H/InN(0001̄), reaction GaCl3(g) + H* → GaCl2* + HCl(g) (exchange with a surface group; the molecule's Cl atom bonds to the surface group's H atom, and the rest of the molecule stays on the surface) at a surface N atom, θ_H = 0.75 ML, cell area 1.30 nm² / r2SCAN+rVV10 (remark: not checked against measurements; the saddle may be that of another motion) / activation energy from the adsorbed state 2.99 eV / saddle-point energy relative to the separated reactants -0.54 eV / reverse barrier height with respect to an intermediate 0.31 eV / overall barrier height, largest energy difference between any state and a later, higher one, counting desorption 3.26 eV